We ran PBEsol on vanadium-site Ti (Ti_V) (8-fold site) in V5B2C (space group I4/mcm, No. 140) (x_Ti = 10%) and found that its DOS near EF (about ±0.4 eV) is 0.567 states/eV per atom.
When a (110) film of NbMnCoGa (thickness of about 10 Å, with substitution of the outermost Co by Rh) is calculated with optB86b-vdW, the DOS near EF (about ±0.2 eV) is 0.695 states/eV per atom, the spin polarization around the Fermi energy is -31.26 % and the largest single-site spin moment (m_max) is 2.192 μB.
We ran SOGGA11 on a neutral Sn-site vacancy (V_Sn) (site 2 of 3) in Sr2PdNi3Sn4 (space group P-4m2, No. 115) (30-atom cell, chemical potentials of the pure elements) (remark: doubtful: it includes the strain energy of another functional's geometry) and found that its E_form is 1.96 eV.
We ran HSE06+D3 on a sheet of SnZrBr6 (space group C2/m, No. 12) (1 ML) and found that its calculated band gap is 2.74 eV.
When BeHg3Te4 (space group I-42m, No. 121) is calculated with CAM-B3LYP, the calculated largest eigenvalue gap in the neighborhood of the Fermi level is 3.048 eV and the calculated energy of the lowest unoccupied state relative to the highest occupied state is 3.048 eV.
When HfTi4MoN6(100) surface (space group C2/m, No. 12) (13.6 Å thin film) is calculated with r²SCAN+D3(BJ)-ATM, the surface energy γ is 2.92 J m⁻².
When F substituting for S in rock-salt ScS (space group Fm-3m) (1 in 16) is calculated with HSE06, the DOS near EF (about ±0.4 eV) is 0.415 states/eV per atom.
We ran PBEsol on Ru2Co2CuAl5(110) surface (space group P4/mmm, No. 123) (4.2 Å thin film) (remark: doubtful) and found that its net magnetization is 0.13 Bohr magnetons per atom.
We ran r²SCAN on In-site Mg (Mg_In) (site 1 of 6) in In6N3PAs2 (space group P3m1, No. 156) (site fraction 1/18) and found that its DOS near EF (about ±0.4 eV) is 0.141 states/eV per atom.
We ran HSE06 on Mg2Ga (space group P-62c, No. 190) (remark: doubtful) and found that its DOS near EF (about ±0.4 eV) is 0.261 states/eV per atom.
We ran MACE-MPA-0 (machine-learned potential) on the (100) surface of CaZrIr2Al (space group I-4m2) (6.3 Å film) and found that its surface energy γ is 1.28 J m⁻².
When MgZn2Te3(010) surface (space group Cc, No. 9) (6.6 Å thin film) is calculated with optPBE-vdW (remark: doubtful: it includes the strain energy of another functional's geometry), the surface energy γ is 0.42 J m⁻².
When ZnGa2Se4 (space group Fd-3m, No. 227) is calculated with vdW-DF, the heat of formation is -0.50 eV/atom.
When Co6Pd (space group R-3m, No. 166) is calculated with MEAM (force field), the c44 is 86.65 GPa, the isotropic Poisson ratio (VRH) is 0.313, the longitudinal sound speed in the polycrystalline material is 5.968 km s⁻¹, the S-wave velocity of the polycrystalline material is 3.112 km s⁻¹ and the Debye temperature (elastic) is 456.5 K.
When Ir2CoAl4 (space group R-3m, No. 166) is calculated with SevenNet-l3i5 (machine-learned potential), the c44 is 35.44 GPa, the isotropic Poisson ratio (VRH) is 0.385, the longitudinal sound speed in the polycrystalline material is 5.137 km s⁻¹, the S-wave velocity of the polycrystalline material is 2.225 km s⁻¹ and the Debye temperature (elastic) is 305.6 K.
When Ag9Cu(100) surface (space group C2/m, No. 12) (9.9 Å thin film) is calculated with HSE06 (remark: doubtful: it includes the strain energy of another functional's geometry), the surface energy γ is 0.85 J m⁻².
We ran PBEsol+D3(BJ) on InGa2AsSb2 (space group Imm2) (remark: doubtful: it includes the strain energy of another functional's geometry) and found that its heat of formation is -0.08 eV/atom.
When Bi6MoO12 (space group R-3, No. 148) is calculated with DD-r²SCANH, the calculated largest eigenvalue gap in the neighborhood of the Fermi level is 3.171 eV and the calculated energy of the lowest unoccupied state relative to the highest occupied state is 3.171 eV.
When a neutral N-site vacancy (V_N) (site 4 of 4) in ordered Sc0.875Al0.125N (space group Pmmm, No. 47) (32-atom cell, chemical potentials of the pure elements) is calculated with OFR2 (remark: doubtful: it includes the strain energy of another functional's geometry), the E_form is 3.69 eV.
When a neutral B vacancy (10-fold site) in Mn6B2Si (space group Immm) (36-atom cell, from the pure elements) is calculated with HSE06 (remark: doubtful: it includes the strain energy of another functional's geometry), the E_form is -18.92 eV.
We ran r²SCAN on a neutral native Te interstitial (Te_i) in ordered Sn0.4Ge0.6Te (space group Cm, No. 8) (40-atom cell, chemical potentials of the pure elements) and found that its E_form is 2.58 eV.
We ran BEEF-vdW on NaRhS2(11-20) surface (space group P-3m1, No. 164) (10.8 Å thin film) and found that its CBM depth below vacuum is 4.64 eV.
When Cu3Au-type VIr3(311) surface (6.9 Å thin film) is calculated with LDA, the calculated band gap is 0.00 eV.
We ran r²SCAN on SrZn2Sn2(100) surface (space group P21/m, No. 11) (18.7 Å thin film) and found that its calculated band gap is 0.00 eV.
We ran PBEsol on Ta2VFe3 (space group P63/mmc, No. 194) and found that its heat of formation is -0.27 eV/atom.
When Cu2SiSe3 (space group Cc, No. 9) is calculated with HSE06, the average distance d_avg from Se to the 4 nearest atoms is 2.394 angstrom.
When ZrNb3V8 (space group P3m1, No. 156) is calculated with r²SCAN, the DOS near EF (about ±0.4 eV) is 1.180 states/eV per atom.
We ran mTASK on a neutral Sn-site vacancy (V_Sn) in Zn2SnSiN4 (space group I-4, No. 82) (40-atom host supercell) and found that its calculated largest eigenvalue gap in the neighborhood of the Fermi level is 1.482 eV and its calculated energy of the lowest unoccupied state relative to the highest occupied state is 1.482 eV.
When Al-site Pd (Pd_Al) in fluorite-type PtAl2 (space group Fm-3m, No. 225) (site fraction 1/16) is calculated with r²SCAN (remark: doubtful), the substitution energy is 1.13 eV.
We ran HSE06 on the (110) surface of ZnCN2 (space group I-42d) (9.3 Å film) and found that its mean nearest-neighbour (NN) spacing is 1.394 angstrom, its z_max − z_min of the slab's atomic positions is 7.914 angstrom and its shortest interatomic distance d_min is 1.184 angstrom.
When Cd-site Zn (Zn_Cd) (site 3 of 3) in MgCd5Te6 (space group P2, No. 3) (site fraction 1/10) is calculated with r²SCAN, the lattice constant a is 6.532 angstrom, the lattice parameter b is 6.532 angstrom, the lattice parameter c is 10.22 angstrom, the average of the 4 shortest interatomic distances from the doping site is 2.682 angstrom and the ΔV_atom/V_atom is -1.683 %.
We ran r²SCAN on HgSn3SbAs(010) surface (space group P21/m, No. 11) (4.1 Å thin film) (remark: doubtful) and found that its DOS near EF (about ±0.2 eV) is 0.253 states/eV per atom.